[DFT-r2SCAN] hydrogen interstitial close to the amorphous Y2O3/amorphous SiO2 interface, depth of 3.8 Å in amorphous Y2O3 from interface 1, 1 O neighbor(s) in charge state +2, 3 Y neighbor(s) in charge state -1 (remark: one site in one model; its depth differs with its charge; the same calculation in HSE06 missed its lab check): trap energy E_T − E_V for the +1/-1 transition, with respect to the a-Y2O3 valence band = 2.35 eV